Calculated properties

Within r²SCAN, yttrium iron selenide (Y3FeSe) (#11) is found to have a ρλ figure of merit along the worst transport axis of 141 ×10⁻¹⁶ Ω m². Within r²SCAN, intermetallic BaNi2Ga2 (#14) is found to have a ρλ figure of merit along the worst transport axis of 44.0 ×10⁻¹⁶ Ω m². intermetallic Hf8Al (#139) was studied in r²SCAN, where its ρλ figure of merit along the worst transport axis equals 18.3 ×10⁻¹⁶ Ω m². intermetallic Ca3RhBi2 (#62) was studied in r2SCAN+rVV10, where its ρλ figure of merit along the worst transport axis equals 328 ×10⁻¹⁶ Ω m². Within r²SCAN, intermetallic Mg3Co2Al7 (#15) is found to have a ρλ figure of merit along the worst transport axis of 30.7 ×10⁻¹⁶ Ω m². intermetallic Ta5Nb4Au (#123) was studied in r²SCAN, where its ρλ figure of merit along the worst transport axis equals 13.7 ×10⁻¹⁶ Ω m². Within r²SCAN, intermetallic Ba6Mg2In (#69) is found to have a ρλ figure of merit along the worst transport axis of 48.5 ×10⁻¹⁶ Ω m² and a spin polarization of the current of 5 %. Within r²SCAN, Sc6CSe3 (#14) is found to have a ρλ figure of merit along the worst transport axis of 42.2 ×10⁻¹⁶ Ω m².